Task: estimate the DFT-r2SCAN result for C on Si's site next to S on C's site in 4H-SiC [P63mc] (4H polytype, charge 0, on the C site with 4 Si at 1.88 to 1.90 Å and the Si site with 4 C at 1.88 to 1.89 Å, atom: S with 3 Si at 2.13 to 2.14 Å and 1 C at 2.65 Å, part of the defect).
Answer: QTAIM atomic charge of S in the ground state -1.49 e

Q: What does DFT-HSE06 give for a substitutional vanadium impurity at the Ge site in tetragonal GeO2 (ground-state configuration in each charge state) (remark: the supercell may bias an open shell's anisotropy; not checked against measurements)?
A: The biaxial strain coefficient of the formation energy ((001) plane, tensile strain positive) in charge state -1, Fermi energy at the valence-band maximum is -56 meV/% and the dE_f/dε (uniaxial stress ∥ [100], tensile ε > 0, q = -1, E_F = E_VBM) is -15 meV/%.

Task: estimate the B3LYP-D4/C-PCM result for TS3 (aqueous Ge–Si cleavage by NH2O⁻, Ge(SiH3)2(OH)-SiH3 cluster model of SiGe) (3 further explicit waters, etchant at 1 mol/L, associative path; at this point: H transfer).
Answer: Ge-Si bond distance (bond to the leaving group) 4.122 Å and magnitude of the imaginary vibrational frequency 1122 cm⁻¹

Q: What does ωB97M-V//r2SCAN+rVV10 give for the etch reaction PbF2(s) + 2 NH3(g) → PbF2(NH3)2(g) of solid PbF2 [Fm-3m] (remark: only r2SCAN+rVV10 has a lab check's verdict)?
A: The overall reaction energy per removed atom is 0.96 eV.

Task: estimate the DFT-HSE06 result for a defect pair of a substitutional S impurity at the P site and a H interstitial in zinc-blende GaP [No. 216] (ground-state configuration in each charge state) (remark: not checked against measurements).
Answer: V_rel (q = 0) 6.1 Å³, dE_f/dε for biaxial strain in the (001) plane, tension positive, q = 0 -38 meV/%, strain derivative of the defect formation energy for uniaxial stress along [110] (tensile strain positive), charge state 0, minimum over defect orientations -27 meV/% and rate of change of the formation energy with uniaxial-stress tensile strain along [110], q = 0, highest value over orientations -10 meV/%

Task: estimate the rev-vdW-DF2 on r2SCAN+rVV10 geometries result for one H2O molecule in non-crystalline Hf2Si2O5N2 (most stable location in one simulation box, center-to-nearest-atom distance in undisturbed glass: 2.17 Å, shortest contact: H···O 1.76 Å) (remark: not checked against measurements; a learned potential made the glass; for the intact gas, which may also react with the glass).
Answer: solution energy (relative to the free gas, negative if bound) -0.77 eV

Q: What does r2SCAN+rVV10 give for the etch step (*Ge)3GeBr + HCl(g) → (*Ge)2GeBrCl + *GeH (HCl breaking the Ge-Ge back bond) on Ge(111) with one H bonded to every outermost Ge atom (1.25 nm² surface cell) (remark: not checked against measurements)?
A: The adsorption energy before reaction (negative if bound) is -0.22 eV and the energy of reaction, separated reactants to product is 0.56 eV.

Task: estimate the B3LYP-D4/C-PCM result for the intermediate in the aqueous cleavage of the Si-O bond of Si(OH)3-OPO(OH)2 (a cluster model of phosphosilicate glass) by HF with H3PO4 (3 further explicit waters, etchant at 1 mol/L, its parts already together, associative path; at this point: adduct).
Answer: Si-O bond distance (bond to the leaving group) 1.780 Å, new Si–F bond length 1.712 Å and angle between the newly bound group and the leaving group at the reaction center 178 deg

Task: estimate the PBEsol on r2SCAN geometries result for one impact of a neutral 50 eV Ar atom on bare W(110) (incident at 75° from the normal, on a line that passes 1.83 Å from W at the top and 1.43 Å from W at the top, slab at 0 K, at the moment of the greatest force on the projectile) (remark: not checked against measurements; one trajectory, not a mean).
Answer: potential energy relative to the slab at rest and the projectile at infinity 3.25 eV

Q: What does harmonic transition-state theory on optB88-vdW//rev-vdW-DF2 give for the reaction Ru(acac)2(CO)2* → Ru(CH3C(O)CC(CH3)O)(acac)(CO)2* + H* on Al-terminated RuAl(100) (acac: acetylacetonate) (remark: the same calculation in rev-vdW-DF2 missed its lab check on barriers; the barrier may be far too high, as the path may not begin at the reactant's lowest pose)?
A: The decadic logarithm of the forward rate coefficient in s⁻¹ at 200 °C is -2.5, the decadic logarithm of the forward rate coefficient in s⁻¹ at 300 °C is 0.0 and the decadic logarithm of the forward rate coefficient in s⁻¹ at 400 °C is 1.8.

Q: What does r2SCAN+rVV10//rev-vdW-DF2 give for dissociation of adsorbed HCOOH into adsorbed HCO and OH on Ru(10-15) with 1.8 ethylbenzene (PhEt) molecules per nm² already adsorbed (1.69 nm² cell, PhEt: ethylbenzene) (remark: the same calculation in rev-vdW-DF2 missed its lab check on clean surfaces' barriers; an adsorbed state may be short-lived)?
A: The E_a from the adsorbed reactant is 0.28 eV.

Q: What does r2SCAN+rVV10 give for the reaction C5H5* + H* → CpH (ligand's removal by adsorbed hydrogen; following CpH → C5H5* + H*) on bare Pt(111) (1.07 nm² cell) (remark: not checked against measurements; its electronic state is in doubt)?
A: The ΔE_rxn (separated products) is 2.82 eV, the reaction energy ΔE before by-product desorption, products adsorbed is 0.18 eV and the E_des of the gaseous product is 2.64 eV.